First-principles data

compound	symmetry	case	method	remark	result
Y2Ga3Al3	R-3m	(10-11) surface, 10.4 Å film	r2SCAN+rVV10	-	N(E) within ~0.2 eV of E_F 0.410 states/eV per atom
Ti4IrRh	P4/mmm	(110) surface, thickness t = 8.6 Å	DFT-HSE06	-	N(E) within ~0.2 eV of E_F 0.673 states/eV per atom
TiTaO4	P2/c	(001) surface, thickness t = 7.5 Å	DFT-r2SCAN	-	N(E) within ~0.2 eV of E_F 0.299 states/eV per atom; degree of spin polarisation around E_F 99.55 %; maximum site-projected spin moment 0.865 Bohr magnetons
LaFeCN	P4/nmm	(100) surface, thickness t = 9.0 Å	BLYP	-	N(E) within ~0.2 eV of E_F 0.477 states/eV per atom
YAg2In	-	(110) film, about 10 Å thick, with Au for the outermost Ag	rev-vdW-DF2	-	N(E) within ~0.2 eV of E_F 0.488 states/eV per atom
AgS2	Fmmm	-	MVS	-	N(E) within ~0.2 eV of E_F 0.147 states/eV per atom
Au8Ga3Sn2	C2/m	(100) surface, thickness t = 6.7 Å	DFT-PBEsol	doubtful	N(E) within ~0.2 eV of E_F 0.378 states/eV per atom
W6Ag	-	(110) film, about 8 Å thick ({521} on the underlying cubic axes), with Ta for the outermost W	DFT-r2SCAN	-	N(E) within ~0.2 eV of E_F 0.753 states/eV per atom
MgGa3	Pm-3m	-	BEEF-vdW	-	N(E) within ~0.2 eV of E_F 0.352 states/eV per atom; mean Fermi velocity ⟨v_F⟩ 12.51 10⁵ m/s
CoAl5	P-3m1	(11-20) surface, 8.4 Å film	HISS	doubtful	N(E) within ~0.2 eV of E_F 0.356 states/eV per atom
TaRu3Al2	P4/mmm	-	DFT-PBEsol	-	N(E) within ~0.2 eV of E_F 0.372 states/eV per atom; G_Hill 123.8 GPa; VRH Young's modulus 316.3 GPa; elastic stiffness constant C11 429.7 GPa; elastic stiffness constant C12 142.7 GPa; elastic stiffness constant C13 145.0 GPa
ordered Ga0.4Al0.6	R-3m	(10-11) surface, thickness t = 7.5 Å	vdW-DF-C09	doubtful	N(E) within ~0.2 eV of E_F 0.336 states/eV per atom